First-principles data

* bare (0001)-oriented ruthenium surface, surface Ru atom (bonded to 9 Ru, and to Ti of the adsorbate; level with the adsorbate-free surface's top heavy atom; one of 2 alike) beside the adsorbed product of the step TiCl2* → TiCl* + Cl* (earlier: TiCl4 dissociates at its bond to Cl, then the fragment gives Cl to the face), 0.99 nm⁻² coverage: r2SCAN+rVV10 (remark: the product may have lower forms) d_min(Ru–Ru) 2.59 Å, longest Ru–Ru bond 2.83 Å, Ru–Ti bond length to the adsorbate 2.37 Å